DFT results

A (111)-oriented surface of antifluorite dilithium sulfide (16.5 Å film) was studied in revPBE+D3(BJ) (remark: doubtful: it includes the strain energy of another functional's geometry), where its surface energy per unit area equals 0.79 J/m2.
Within DFT-r2SCAN, the (001) surface of LiScO2 [P41212] (9.9 Å film) is found to have a surface energy per unit area of 1.35 J/m2.
A (110)-oriented surface of cubic boron monophosphide (11.2 Å film) was studied in DFT-r2SCAN (remark: doubtful: it includes the strain energy of another functional's geometry), where its surface energy per unit area equals 2.10 J/m2.
Within PW91, a (11-20)-oriented surface of SnGe4C [P3m1] (5.8 Å film) (remark: doubtful: it includes the strain energy of another functional's geometry) is found to have a surface energy per unit area of 0.17 J/m2.
Within PET-OMAD-S (machine-learned potential), a (11-20)-oriented surface of ordered In0.5Al0.5Sb [R3m] (9.1 Å film) is found to have a surface energy per unit area of 0.48 J/m2.
The (11-20) surface of InGaNAs [P3m1] (7.6 Å film) was studied in DFT-PBE, where its surface energy per unit area equals 0.42 J/m2.
A (100)-oriented surface of Cd3SeS2 [Imm2] (10.4 Å film) was studied in DFT-PBEsol, where its surface energy per unit area equals 0.40 J/m2.
A (0001)-oriented surface of corundum divanadium trioxide [R-3c] (7.1 Å film) was studied in CHGNet 0.3.0 (machine-learned potential), where its surface energy per unit area equals 0.97 J/m2.
Within DFT (LDA), the (11-20) surface of Y2C electride [R-3m] (5.3 Å film) (remark: doubtful: it includes the strain energy of another functional's geometry) is found to have a surface energy per unit area of 1.54 J/m2.
A (100)-oriented surface of tin antimonide [I-4m2] (6.1 Å film) was studied in optB88-vdW, where its surface energy per unit area equals 0.39 J/m2.
Within RPBE, the (11-20) surface of Mg2HgZnTe4 [R3m] (4.6 Å film) (remark: doubtful: it includes the strain energy of another functional's geometry) is found to have a surface energy per unit area of 0.16 J/m2.
A (10-10)-oriented surface of AuCuSn2 [P-3m1] (3.7 Å film) was studied in PBE+D3 (remark: doubtful: it includes the strain energy of another functional's geometry), where its surface energy per unit area equals 0.88 J/m2.
Within PET-MAD-S 1.6 (machine-learned potential), a (100)-oriented surface of monoclinic aluminum orthoniobate (17.5 Å film) is found to have a surface energy per unit area of 1.60 J/m2.
Within DFT (LDA), the (110) surface of NiCuAl [F-43m] (3.9 Å film) (remark: doubtful: it includes the strain energy of another functional's geometry) is found to have a surface energy per unit area of 1.60 J/m2.
The (11-20) surface of AuCuSnBi [P3m1] (8.9 Å film) was studied in PET-MAD-S 1.6 (machine-learned potential), where its surface energy per unit area equals 0.69 J/m2.
Within MACE-MPA-0 (machine-learned potential), a (110)-oriented surface of Sr2HfSiO6 [Fm-3m] (5.5 Å film) is found to have a surface energy per unit area of 2.10 J/m2.